Calculated properties

Compound  Case  Theory  Remark  Difference in outward supercell dipole between the transition state and the starting surface (TS minus surface) [e Å]
(2×1) Si(100) with one hydrogen atom chemisorbed on each atom of the surface dimers  etch step (*Si)2SiBr2 → the surface without it + SiBr2(g) (SiBr2 leaving; once the site has reacted with 1 HBr), 1.18 nm² cell  r²SCAN+rVV10  the saddle covers only part of the step  -0.05